Simulation summary

At the r2SCAN-D4/SMD//B3LYP-D4 level, the NH3-assisted Si-N hydrolysis step in aqueous etching of SiCN (modeled by the Si(CH3)3-NHSiH3 cluster) (explicit solvation by 3 further H2O, 1 mol dm⁻³ etchant, by an associative mechanism) (remark: this method missed its lab check; in ωB97M-V/SMD it lies below a neighboring minimum, so is no barrier from that side) shows a relative Gibbs energy of TS2 (Si-N cleavage and H transfer, 25 °C, separated reactants = 0) of 93.9 kJ mol⁻¹.

According to r2SCAN-D4/SMD//B3LYP-D4, the aqueous cleavage of the Si-O bond of Si(OH)2F-OSiH3 (a cluster model of SiO2) by HF2⁻ (4 further explicit waters, etchant at 1 mol/L, associative path) (remark: this method missed its lab check; in ωB97M-V/SMD it lies below a neighboring minimum, so is no barrier from that side) has a ΔG‡(TS2, H transfer) measured from the separated reactants at 25 °C of 19.7 kJ mol⁻¹.

According to ωB97M-V/C-PCM//B3LYP-D4, the wet-etch step in which aqueous H2O2 breaks the In-O bond of the In2O3 cluster model InF2(H2O)-OIn(OH)2(H2O) while keeping its own O-O bond (3 added explicit waters, c(etchant) = 1 mol/L, via initial addition of the new group to the metal) (remark: this method missed its lab check; in ωB97M-V/SMD it lies below a neighboring minimum, so is no barrier from that side; includes the metal's uptake of water; the metal may hold too few waters; forms with a further bridge, which can be much lower, were left out) has a ΔG‡(TS2, H transfer) measured from the separated reactants at 25 °C of -99.7 kJ mol⁻¹.

At the LC-ωPBE-D3(BJ)/SMD//B3LYP-D4 level, the aqueous oxidation of the Si-C bond of SiF3-CH2SiH3 (a cluster model of SiC or SiCO) by H2O2 with F⁻ (3 further explicit waters, etchant at 1 mol/L, its parts already together, multistep oxidation) (remark: this method missed its lab check; in ωB97M-V/SMD it lies below a neighboring minimum, so is no barrier from that side) shows a ΔG(isolated reactants → TS2) at 25 °C (Si-O formation and 2 H transfers in TS2) of 49.3 kJ mol⁻¹.

According to PBE0-D3(BJ)/SMD//B3LYP-D4, the aqueous cleavage of the Ge-Si bond of GeH2(SiH3)-SiH3 (a cluster model of SiGe) by water (6 further explicit waters, in pure water, direct path with no adduct) (remark: this method missed its lab check; in ωB97M-V/SMD it lies below a neighboring minimum, so is no barrier from that side) has a relative Gibbs energy of TS2 (2 H transfers, 25 °C, separated reactants = 0) of 167.7 kJ mol⁻¹.

At the ωB97M-V/SMD//B3LYP-D4 level, the aqueous-phase reaction of GeH3-OH with F⁻ that breaks the Ge–O bond (explicit solvation by 3 further H2O, 1 mol dm⁻³ etchant, by an associative mechanism) (remark: this method missed its lab check; no saddle was found, so a constrained structure stands in for it; in ωB97M-V/SMD it lies below a neighboring minimum, so is no barrier from that side; a structure keeps a stray imaginary mode) shows a relative Gibbs energy of TS2 (Ge-O cleavage and H transfer, 25 °C, separated reactants = 0) of 82.7 kJ mol⁻¹.

According to LC-ωPBE-D3(BJ)/SMD//B3LYP-D4, the aqueous-phase attack of the OH⁻ ion that cleaves the Si–N bond of SiF3-N(SiH3)2 (a cluster representing silicon nitride) (explicit solvation by 6 further H2O, 1 mol dm⁻³ etchant, by an associative mechanism) (remark: this method missed its lab check; in ωB97M-V/SMD it lies below a neighboring minimum, so is no barrier from that side) has a ΔG_TS2 relative to the free reactants (Si-O bond forming, T = 25 °C) of -34.8 kJ mol⁻¹ and a Gibbs free energy change at 25 °C on going from the separated reactants to transition state 4 (breaking of the Si-N bond) of -61.2 kJ mol⁻¹.

At the PBE0-D3(BJ)/SMD//B3LYP-D4 level, Al–As bond cleavage in AlCl2(H2O)-AsH2 (a cluster model of AlAs) by OH⁻ in aqueous solution (hydrolysis in 1 M etchant with 3 extra explicit solvent waters) (remark: this method missed its lab check; in ωB97M-V/SMD it lies below a neighboring minimum, so is no barrier from that side; includes the metal's uptake of water; the metal may hold too few waters) shows a ΔG‡(TS2, H transfer) measured from the separated reactants at 25 °C of -68.1 kJ mol⁻¹.